compound & symmetry & functional & shear modulus [GPa] & Young's modulus [GPa] \\
\hline
Sc2Fe3Ir & R-3m & r2SCAN meta-GGA & 79 & 200 \\
orthorhombic CuIrLu & Imma & r2SCAN meta-GGA & 61 & 163 \\
orthorhombic Al$_3$Mo & Immm & r2SCAN meta-GGA & 97.1 & 239 \\
cubic Au$_2$InTh & Fm$\bar{3}$m & DFT (PBEsol) & 25 & 71 \\
orthorhombic Na$_2$O$_3$Si & Cmc2$_1$ & r2SCAN meta-GGA & 38 & 95 \\
cubic LuRh$_2$Sc & Fm$\bar{3}$m & r2SCAN meta-GGA & 54 & 144 \\
Sc4BSe3 & R-3m & r²SCAN+rVV10 & 46 & 117 \\
cubic Gd$_2$HgS$_4$ & Fd$\bar{3}$m & r2SCAN meta-GGA & 22 & 58 \\
monoclinic Li$_3$Ni$_4$O$_8$Sb & C2/m & r²SCAN+U & 80 & 202 \\
α-P$_4$S$_5$ & - & r²SCAN+rVV10 & 8 & 19 \\
hexagonal NiTc$_3$ & P6$_3$/mmc & r2SCAN meta-GGA & 163 & 415 \\
monoclinic GaLaSe$_2$ & Pm & r2SCAN meta-GGA & 38 & 95 \\